Computed values

formula  system  functional  remark  result
OH-terminated α-cristobalite SiO2(101) bearing 4.9 single Si–OH groups per square nanometer  surface Si atom (bonded to 3 O, and to C of the adsorbate; 1.7 Å below the adsorbate-free surface's top heavy atom) beside reacted C2F4 (turned into C2HF4O (with OH from the slab, on Si)), coverage 0.61 × 10¹⁴ cm⁻²  r2SCAN ΔSCF on r2SCAN+rVV10 geometries  its lab check passed, but had no case like this; other products may be lower  binding energy Eb of the silicon 2p3/2 level with respect to the vacuum level of the surface without adsorbates (calibrated to one measured line) 108.42 eV; Si 2p3/2 core-level shift with respect to the substrate line -0.22 eV; initial-state term of ΔEB(Si 2p3/2) relative to the substrate line -0.04 eV; Si 2p3/2 XPS shift due to final-state effects, measured from the substrate's own peak -0.18 eV
clean Si(100)-p(2×2) surface with asymmetric dimers  surface Si atom (bonded to 3 Si, and to C of the adsorbate; 0.3 Å below the adsorbate-free surface's top heavy atom) beside reacted acetylacetone (enol) (split into C5H7O (on Si) and OH (on Si)), coverage 0.85 × 10¹⁴ cm⁻²  HSE06 ΔSCF on r2SCAN+rVV10 geometries  other products may be lower  binding energy Eb of the silicon 2p3/2 level with respect to the vacuum level of the surface without adsorbates (calibrated to one measured line) 104.73 eV; Si 2p3/2 core-level shift with respect to the substrate line 0.44 eV
bare C54-TiSi2(001)  surface Si atom (bonded to Si and 2 Ti, and to F and Mo of the adsorbate; 0.6 Å above the adsorbate-free surface's top heavy atom) beside intact adsorbed MoF6, coverage 0.64 per nm²  PBEsol ΔSCF on r2SCAN+rVV10 geometries  its lab check passed, but had no case like this; the thin slab distorts; the surface is metastable, as it has a lower form; partly dissociated, with a bond stretched by over 18%; at best metastable, as a reacted form is lower; a bond of the surface opens  binding energy of the Si 2p3/2 photoemission line (zero at the Fermi level, calibrated using one measured line) 100.00 eV; Si 2p3/2 core-level shift with respect to the substrate line 0.85 eV
bare CoSi2(111), ending in a Si-Co-Si trilayer  Si atom (in C8H21N2Si; bonded to H and 2 N, and to Co of the surface) of reacted SiH2(NHtBu)2 (split into C8H21N2Si (on Co and Si) and H (on Co and Si)), coverage 0.91 per nm²  r2SCAN ΔSCF on r2SCAN+rVV10 geometries  its lab check passed, but had no case like this; other products may be lower  binding energy of the Si 2p3/2 photoemission line (zero at the Fermi level, calibrated using one measured line) 100.30 eV; Si 2p3/2 core-level shift with respect to the substrate line 0.91 eV; initial-state term of ΔEB(Si 2p3/2) relative to the substrate line 0.11 eV; Si 2p3/2 XPS shift due to final-state effects, measured from the substrate's own peak 0.80 eV
H-terminated 4H-SiC(0001) (one H per surface Si)  surface Si atom (bonded to 3 C, and to O and Ru of the adsorbate; 0.1 Å above the adsorbate-free surface's top heavy atom; one of 2 alike) beside reacted RuO4 (split into ORu (on C and Si) and 3 × OH (with H from the slab, on Si)), coverage 1.02 × 10¹⁴ cm⁻²  r2SCAN ΔSCF on r2SCAN+rVV10 geometries  its lab check passed, but had no case like this; other products may be lower  binding energy Eb of the silicon 2p3/2 level with respect to the vacuum level of the surface without adsorbates (calibrated to one measured line) 105.94 eV; Si 2p3/2 core-level shift with respect to the substrate line 0.31 eV; initial-state term of ΔEB(Si 2p3/2) relative to the substrate line 0.23 eV; Si 2p3/2 XPS shift due to final-state effects, measured from the substrate's own peak 0.08 eV
clean (0001) surface of β-Si3N4  surface Si atom (bonded to 3 N, and to Cl of the adsorbate; 0.3 Å below the adsorbate-free surface's top heavy atom) beside reacted BCl3 (split into BCl2 (on N and Si) and Cl (on Si)), coverage 0.67 × 10¹⁴ cm⁻²  r2SCAN ΔSCF on r2SCAN+rVV10 geometries  its lab check passed, but had no case like this; the surface is metastable, as it has a lower form; other products may be lower  binding energy Eb of the silicon 2p3/2 level with respect to the vacuum level of the surface without adsorbates (calibrated to one measured line) 107.30 eV; Si 2p3/2 core-level shift with respect to the substrate line 0.50 eV; initial-state term of ΔEB(Si 2p3/2) relative to the substrate line 0.54 eV; Si 2p3/2 XPS shift due to final-state effects, measured from the substrate's own peak -0.04 eV
bare Cu(111)  Si atom (in C6H16NSi; bonded to 2 H and N, and to 3 Cu of the surface) of reacted SiH3(NiPr2) (split into C6H16NSi (on Cu) and H (on Cu)), coverage 1.14 per nm²  RPBE ΔSCF on r2SCAN+rVV10 geometries  its lab check passed, but had no case like this; other products may be lower  binding energy of the Si 2p3/2 photoemission line (zero at the Fermi level, calibrated using one measured line) 100.06 eV
bare NiSi(010), in the setting Pnma, whose b is the shortest axis  surface Si atom (bonded to 4 Ni and Si, and to Cl of the adsorbate; 0.2 Å above the adsorbate-free surface's top heavy atom) beside reacted SiCl2 (split into ClSi (on Ni and Si) and Cl (on Si)), coverage 0.89 per nm²  r2SCAN ΔSCF on r2SCAN+rVV10 geometries  its lab check passed, but had no case like this; the thin slab distorts; the surface is metastable, as it has a lower form; other products may be lower  binding energy of the Si 2p3/2 photoemission line (zero at the Fermi level, calibrated using one measured line) 99.95 eV; Si 2p3/2 core-level shift with respect to the substrate line 0.38 eV; initial-state term of ΔEB(Si 2p3/2) relative to the substrate line 0.30 eV; Si 2p3/2 XPS shift due to final-state effects, measured from the substrate's own peak 0.08 eV
clean Ge(100)-p(2×2) surface with asymmetric dimers  Si atom (bonded to N and 3 C) of intact adsorbed SiMe3(NMe2), coverage 0.78 × 10¹⁴ cm⁻²  HSE06 ΔSCF on r2SCAN+rVV10 geometries  its lab check passed, but had no case like this  binding energy Eb of the silicon 2p3/2 level with respect to the vacuum level of the surface without adsorbates (calibrated to one measured line) 106.28 eV
clean RuAl(110) surface  Si atom (bonded to 4 Cl) of intact adsorbed SiCl4, coverage 1.00 × 10¹⁴ cm⁻²  RPBE ΔSCF on r2SCAN+rVV10 geometries  its lab check passed, but had no case like this; at best metastable, as a reacted form is lower  binding energy of the Si 2p3/2 photoemission line (zero at the Fermi level, calibrated using one measured line) 103.17 eV
Si0.5Ge0.5(100) with Si–OH and Ge–H on every dimer, alternating sides along the dimer row  surface Si atom (bonded to O and 2 Ge, and to O of the adsorbate; 1.1 Å below the adsorbate-free surface's top heavy atom) beside reacted MoO2Cl2 (split into Cl2MoO (on Ge and H) and O (on Ge and Si)), coverage 0.82 × 10¹⁴ cm⁻²  r2SCAN ΔSCF on r2SCAN+rVV10 geometries  its lab check passed, but had no case like this; one random arrangement of the alloy; other products may be lower  binding energy Eb of the silicon 2p3/2 level with respect to the vacuum level of the surface without adsorbates (calibrated to one measured line) 105.20 eV; Si 2p3/2 core-level shift with respect to the substrate line 1.57 eV; initial-state term of ΔEB(Si 2p3/2) relative to the substrate line 0.85 eV; Si 2p3/2 XPS shift due to final-state effects, measured from the substrate's own peak 0.72 eV
gaseous (dimethylamino)silane (SiH3(NMe2))  Si atom (bonded to 3 H and N), free molecule  RPBE ΔSCF on r2SCAN+rVV10 geometries  -  Si 2p3/2 core ionization energy (vacuum-level reference, calibrated using one measured peak) 106.66 eV; Si 2p3/2 chemical shift referenced to the silicon atom bonded to 4 H in the free SiH4 molecule -0.44 eV